Computed values

crystal	system	functional	remark	mean energy of the majority-spin Ti d level in the conduction band relative to the VBM [eV]	bottom of the majority-spin Ti d level in the conduction band, above the valence band edge [eV]	E$_{top}$(majority-spin Ti d, CB) − E$_{VBM}$ [eV]	occupation of the majority-spin Ti d level in the conduction band [%]	localisation on the Ti atom of the majority-spin Ti d band in the conduction band [%]
Ga-site-doped GaAs (F-43m) with 6.9×10²⁰ Ti atoms per cm³ (3.12% of that sublattice)	periodic impurity array (q = 0), undoped r2SCAN latt. params., site sym. -42m, w/o SOC	TASK on r2SCAN geometries	not checked against measurements; another form is close in energy, and other methods may prefer it	2.04	1.66	2.32	0.0	63